DFT results

1. Mn$_6$C$_3$Sb$_2$ (P4$_2$/m, #84), face: (2 1 1): r2SCAN average surface energy of the equilibrium crystal shape 0.95 J m⁻², largest {hkl} Wulff area fraction 53 %, flatness of the minimum-surface-energy crystal shape 1, elongation of the equilibrium crystal habit 1.16, sphericity Ψ of the equilibrium particle shape 0.90, formation energy E$_f$ of 5 nm NPs 0.070 eV per atom
2. CsKBa$_5$Nb$_8$O$_{26}$ (P4/mmm, #123): r2SCAN average surface energy of the equilibrium crystal shape 0.35 J m⁻², largest {hkl} Wulff area fraction 73 %, flatness of the minimum-surface-energy crystal shape 4.91, elongation of the equilibrium crystal habit 1, sphericity Ψ of the equilibrium particle shape 0.62, formation energy E$_f$ of 5 nm NPs -2.968 eV per atom
3. BaSr$_4$Zn$_2$TiN$_6$ (P4/nmm, #129): r2SCAN average surface energy of the equilibrium crystal shape 0.60 J m⁻², largest {hkl} Wulff area fraction 47 %, flatness of the minimum-surface-energy crystal shape 1.83, elongation of the equilibrium crystal habit 1, formation energy E$_f$ of 5 nm NPs -0.842 eV per atom
4. Cs2Li5Sb2 (P-3m1): r²SCAN+rVV10 (remark: with most of the surface rearranged) average surface energy of the equilibrium crystal shape 0.23 J m⁻², largest {hkl} Wulff area fraction 40 %, flatness of the minimum-surface-energy crystal shape 1.44, elongation of the equilibrium crystal habit 1, sphericity Ψ of the equilibrium particle shape 0.86, formation energy E$_f$ of 5 nm NPs -0.519 eV per atom
5. B2 RuAl (Pm-3m): r2SCAN average surface energy of the equilibrium crystal shape 2.52 J m⁻², flatness of the minimum-surface-energy crystal shape 1, elongation of the equilibrium crystal habit 1, sphericity Ψ of the equilibrium particle shape 0.95, formation energy E$_f$ of 5 nm NPs -0.449 eV per atom
6. RbBa$_4$Nb$_{13}$O$_{22}$ (I4mm, #107): r2SCAN average surface energy of the equilibrium crystal shape 0.59 J m⁻², largest {hkl} Wulff area fraction 69 %, flatness of the minimum-surface-energy crystal shape 4.46, elongation of the equilibrium crystal habit 1, sphericity Ψ of the equilibrium particle shape 0.62, formation energy E$_f$ of 5 nm NPs -2.589 eV per atom
7. KBaMg₃As₃ (P4/nmm, No. 129): r²SCAN+rVV10 average surface energy of the equilibrium crystal shape 0.46 J m⁻², largest {hkl} Wulff area fraction 54 %, flatness of the minimum-surface-energy crystal shape 3.31, elongation of the equilibrium crystal habit 1, sphericity Ψ of the equilibrium particle shape 0.74, formation energy E$_f$ of 5 nm NPs -0.894 eV per atom
8. Cs$_2$RbCuWTeS$_4$ (P2$_1$/m, #11): PBEsol average surface energy of the equilibrium crystal shape 0.12 J m⁻², largest {hkl} Wulff area fraction 30 %, elongation of the equilibrium crystal habit 1.02
9. Zn$_3$N$_2$ (R-3m, #166): r2SCAN average surface energy of the equilibrium crystal shape 0.58 J m⁻², largest {hkl} Wulff area fraction 55 %, flatness of the minimum-surface-energy crystal shape 2.52, elongation of the equilibrium crystal habit 1, sphericity Ψ of the equilibrium particle shape 0.78, formation energy E$_f$ of 5 nm NPs 0.086 eV per atom
10. CsLi$_2$TlTiO$_4$ (Ima2, #46): r²SCAN+rVV10 (remark: with most of the surface rearranged) average surface energy of the equilibrium crystal shape 0.35 J m⁻², largest {hkl} Wulff area fraction 43 %, flatness of the minimum-surface-energy crystal shape 1.6, formation energy E$_f$ of 5 nm NPs -2.192 eV per atom
11. Cs$_2$Ga$_2$O(BO$_3$)$_2$ (C222$_1$, #20): r2SCAN average surface energy of the equilibrium crystal shape 0.31 J m⁻², largest {hkl} Wulff area fraction 70 %, flatness of the minimum-surface-energy crystal shape 4.59, elongation of the equilibrium crystal habit 1.17, sphericity Ψ of the equilibrium particle shape 0.61, formation energy E$_f$ of 5 nm NPs -2.220 eV per atom
12. MnNi (I4$_1$/amd, #141): r2SCAN average surface energy of the equilibrium crystal shape 2.12 J m⁻², largest {hkl} Wulff area fraction 38 %, flatness of the minimum-surface-energy crystal shape 1.04, elongation of the equilibrium crystal habit 1, sphericity Ψ of the equilibrium particle shape 0.96, formation energy E$_f$ of 5 nm NPs -0.014 eV per atom
13. TlZr$_2$AsSe$_2$ (P-3m1, #164): r²SCAN+rVV10 average surface energy of the equilibrium crystal shape 0.54 J m⁻², largest {hkl} Wulff area fraction 43 %, flatness of the minimum-surface-energy crystal shape 1.86, elongation of the equilibrium crystal habit 1, sphericity Ψ of the equilibrium particle shape 0.83, formation energy E$_f$ of 5 nm NPs -1.129 eV per atom
14. NaThMg$_2$P$_2$N (P4/nmm, #129): r²SCAN+rVV10 average surface energy of the equilibrium crystal shape 0.71 J m⁻², largest {hkl} Wulff area fraction 59 %, flatness of the minimum-surface-energy crystal shape 2.58, elongation of the equilibrium crystal habit 1, sphericity Ψ of the equilibrium particle shape 0.78, formation energy E$_f$ of 5 nm NPs -1.045 eV per atom
15. monoclinic Dy2O3 (C2/m): LDA average surface energy of the equilibrium crystal shape 1.23 J m⁻², largest {hkl} Wulff area fraction 25 %, flatness of the minimum-surface-energy crystal shape 1.22, elongation of the equilibrium crystal habit 1.03, sphericity Ψ of the equilibrium particle shape 0.89, formation energy E$_f$ of 5 nm NPs -3.784 eV per atom
16. HfSi (Cmcm, #63): r2SCAN average surface energy of the equilibrium crystal shape 1.69 J m⁻², largest {hkl} Wulff area fraction 71 %, flatness of the minimum-surface-energy crystal shape 1.03, elongation of the equilibrium crystal habit 1.14, sphericity Ψ of the equilibrium particle shape 0.89, formation energy E$_f$ of 5 nm NPs -0.614 eV per atom
17. Ti$_5$N$_6$ (Cmme, #67): PBEsol average surface energy of the equilibrium crystal shape 1.12 J m⁻², largest {hkl} Wulff area fraction 39 %, flatness of the minimum-surface-energy crystal shape 1.25, elongation of the equilibrium crystal habit 1.09, sphericity Ψ of the equilibrium particle shape 0.80, formation energy E$_f$ of 5 nm NPs -1.577 eV per atom
18. La$_5$Ni$_3$Ga$_2$Si$_3$BrF (R3m, #160): r²SCAN+rVV10 average surface energy of the equilibrium crystal shape 0.72 J m⁻², largest {hkl} Wulff area fraction 61 %, flatness of the minimum-surface-energy crystal shape 3.15, elongation of the equilibrium crystal habit 1, sphericity Ψ of the equilibrium particle shape 0.74, formation energy E$_f$ of 5 nm NPs -1.049 eV per atom
19. LaSi (Cmcm, #63): PBEsol average surface energy of the equilibrium crystal shape 0.92 J m⁻², largest {hkl} Wulff area fraction 49 %, flatness of the minimum-surface-energy crystal shape 1.18, elongation of the equilibrium crystal habit 1.25, sphericity Ψ of the equilibrium particle shape 0.88, formation energy E$_f$ of 5 nm NPs -0.580 eV per atom
20. ordered K$_{0.5}$Li$_{0.5}$InS$_2$ (I-42m, #121), face: (0 0 1): r²SCAN+rVV10 (remark: with most of the surface rearranged) average surface energy of the equilibrium crystal shape 0.32 J m⁻², largest {hkl} Wulff area fraction 61 %, flatness of the minimum-surface-energy crystal shape 1, elongation of the equilibrium crystal habit 1.03, sphericity Ψ of the equilibrium particle shape 0.85, formation energy E$_f$ of 5 nm NPs -0.945 eV per atom
21. PdH (F-43m, #216): r2SCAN average surface energy of the equilibrium crystal shape 0.95 J m⁻², flatness of the minimum-surface-energy crystal shape 1, elongation of the equilibrium crystal habit 1, sphericity Ψ of the equilibrium particle shape 0.87, formation energy E$_f$ of 5 nm NPs -0.034 eV per atom
22. Ti$_5$CuSb$_3$ (P6$_3$/mcm, #193), face: (0 0 1): r2SCAN average surface energy of the equilibrium crystal shape 1.33 J m⁻², largest {hkl} Wulff area fraction 56 %, flatness of the minimum-surface-energy crystal shape 1, elongation of the equilibrium crystal habit 1.12, sphericity Ψ of the equilibrium particle shape 0.93, formation energy E$_f$ of 5 nm NPs -0.360 eV per atom
23. Hf$_3$B$_4$Bi (P-6m2, #187): r2SCAN average surface energy of the equilibrium crystal shape 0.61 J m⁻², largest {hkl} Wulff area fraction 77 %, elongation of the equilibrium crystal habit 1
24. Ta2Te3Se (Cm): r²SCAN+D4 average surface energy of the equilibrium crystal shape 0.33 J m⁻², largest {hkl} Wulff area fraction 39 %, flatness of the minimum-surface-energy crystal shape 2.04, elongation of the equilibrium crystal habit 1.18, sphericity Ψ of the equilibrium particle shape 0.81, formation energy E$_f$ of 5 nm NPs -0.450 eV per atom